We ran ωB97M-V//PBE0-D3(BJ) on the gas-phase reaction [In(OH)]2 → 2 In(OH) (remark: not checked against measurements) and found that its dissociation enthalpy (T = 298 K) is 153.4 kJ/mol, its Gibbs energy change on reaction at 298 K and 1 bar is 105 kJ/mol, its Gibbs energy change on reaction at 500 K and 1 bar is 71 kJ/mol and its Gibbs energy change on reaction at 700 K and 1 bar is 39 kJ/mol.